Calculated properties

formula	case	method	remark	C_Q(⁶⁷Zn) [MHz]	asymmetry parameter of the nuclear quadrupole interaction
a-InGaZnO4 (cooling rate 270 K/ps)	Zn atom (bonded to 4 O; to 5 O without the defect; 3.42 Å from the defect) at an O vacancy (charge 0; the missing O was bonded to 1 In, 1 Ga and 2 Zn; nearest metals Zn at 1.7 Å, Zn at 1.7 Å, Ga at 1.7 Å, In at 2.4 Å and In at 3.4 Å)	r2SCAN meta-GGA	such values missed their lab check; a learned potential made the glass; includes a lasting rearrangement of the glass	20.5	0.53